Benchmark for Ca5Ga2Sb6 (Pbam)

Shear modulus. Calculations give 27.1 GPa with r2SCAN+rVV10. In the lab it is 23.5 GPa (speed of sound).

Density. Calculations give 4.68 g/cm³ with r2SCAN meta-GGA and 4.76 g/cm³ with r2SCAN+rVV10. In the lab it is 4.7 g/cm³ (orthorhombic, from X-ray cell).

Band gap. Calculations give 0.11 eV with r2SCAN+rVV10, 0.37 eV with HSE06 hybrid DFT and 0.13 eV with r2SCAN meta-GGA. In the lab it is 0.43 eV (orthorhombic).

Bulk modulus. Calculations give 44 GPa with r2SCAN+rVV10. Experiment gives 40.9 GPa (speed of sound).